DFT results

1. amorphous InGaZnO4, Zn atom (bonded to 3 O and 1 H; to 4 O without the defect; 1.77 Å from the defect) at interstitial H (charge -1; as H on metal; nearest metals Ga at 1.6 Å, Zn at 1.8 Å, Zn at 2.9 Å, Zn at 3.2 Å and Zn at 3.3 Å): DFT-r2SCAN (remark: such values missed their lab check; a learned potential made the glass; the structure isn't a minimum in HSE06; usually not the lowest form at this charge) QCC C_Q for Zn-67 35.6 MHz, electric field gradient asymmetry parameter 0.40